Compound & System & Method & Remark & ¹¹⁵In quadrupolar coupling constant C_Q [MHz] \\
\hline
a-In-Zn-O (cation ratio In:Zn = 2:1) & In atom (bonded to 6 O; 3.90 Å from the defect) at an O vacancy holding one H (charge -1; as H on metal; the missing O was bonded to 2 In and 2 Zn; nearest metals Zn at 2.1 Å, Zn at 2.2 Å, In at 2.5 Å, In at 2.5 Å and In at 3.2 Å) & HSE06 on r2SCAN geometries & such values missed their lab check, which had only other elements; a learned potential made the glass; the structure isn't a minimum in HSE06; it may ionize in a larger cell; metals trap two of the electrons, and in HSE06 such forms are almost never as stable as charge +1; includes a lasting rearrangement of the glass & 195 \\
a-In-Zn-O (cation ratio In:Zn = 5:1) & In atom (bonded to 5 O; to 6 O without the defect; 3.15 Å from the defect) at an O vacancy (charge +2; the missing O was bonded to 4 In; nearest metals In at 2.1 Å, In at 2.4 Å, In at 2.6 Å, In at 3.1 Å and In at 3.1 Å) & HSE06 on r2SCAN geometries & such values missed their lab check, which had only other elements; a learned potential made the glass & 358 \\
amorphous phase of In-Ga-Zn-O with 3:2:1 cation stoichiometry & In atom (bonded to 5 O at 2.03 to 2.37 Å), pristine, quenched model 3 & HSE06 on r2SCAN geometries & such values missed their lab check, which had only other elements; a learned potential made the glass & 190 \\
amorphous In-Ga-Zn oxide (In:Ga:Zn = 3:1:1) & In atom (bonded to 6 O; 3.24 Å from the defect) at interstitial H (charge +1; as a hydroxyl; nearest metals Ga at 2.4 Å, Zn at 2.4 Å, Zn at 2.7 Å, In at 3.0 Å and In at 3.2 Å) & HSE06 on r2SCAN geometries & such values missed their lab check, which had only other elements; a learned potential made the glass & 242 \\
amorphous phase of In-Ga-Zn-O with 4:1:1 cation stoichiometry & In atom (bonded to 5 O and 1 H; to 6 O without the defect; 1.92 Å from the defect) at interstitial H (charge -1; as H on metal; nearest metals Zn at 1.7 Å, In at 1.9 Å, In at 3.1 Å, Zn at 3.2 Å and In at 3.2 Å) & LAK on r2SCAN geometries & such values missed their lab check, which had only other elements; a learned potential made the glass; usually not the lowest form at this charge & -187 \\